| crystal | case | functional | lowest harmonic wavenumber [cm-1] |
|---|---|---|---|
| gaseous Cu2(iPr-amd)2 | from the crystal with space group C2/c, Z = 4 per primitive cell | rev-vdW-DF2 | 3 |
| gaseous Cu(C5H2F7N2)2 (C5H2F7N2 has SMILES N=C(C(F)=C([NH-])C(F)(F)F)C(F)(F)F) | from the crystal with space group P-1, Z = 4 per primitive cell | rev-vdW-DF2 | 16 |